Simulation summary

Within the learned potential PET-MAD, Be<sub>2</sub>ScC<sub>2</sub> [P-3m1, #164] is found to have a height above the crystal of the lowest other structure found, in a learned potential at its own relaxed structures of 50 meV per atom. NdSbTe [P4/nmm, #129] was studied in the learned potential PET-OMat, where its height above the crystal of the lowest other structure found, in a learned potential at its own relaxed structures equals 25 meV per atom. Within the learned potential PET-OMATPES, H<sub>3</sub>OCoCl<sub>3</sub> [R3c, #161] is found to have a height above the crystal of the lowest other structure found, in a learned potential at its own relaxed structures of -36 meV per atom. IrCaO<sub>4</sub> [P2/c, #13] was studied in the learned potential PET-OMATPES, where its height above the crystal of the lowest other structure found, in a learned potential at its own relaxed structures equals 57 meV per atom. AuXeF<sub>7</sub> [P1, #1] was studied in the learned potential PET-MAD, where its height above the crystal of the lowest other structure found, in a learned potential at its own relaxed structures equals -1 meV per atom. Within the learned potential PET-MAD, AuLuTe2 [P3m1] is found to have a height above the crystal of the lowest other structure found, in a learned potential at its own relaxed structures of -82 meV per atom. Within the learned potential PET-MAD, Rh<sub>4</sub>BaP<sub>4</sub> [Cmmm, #65] is found to have a height above the crystal of the lowest other structure found, in a learned potential at its own relaxed structures of 40 meV per atom. Mn<sub>5</sub>O<sub>8</sub> [C2/m, #12] was studied in the learned potential PET-OMATPES, where its height above the crystal of the lowest other structure found, in a learned potential at its own relaxed structures equals 73 meV per atom.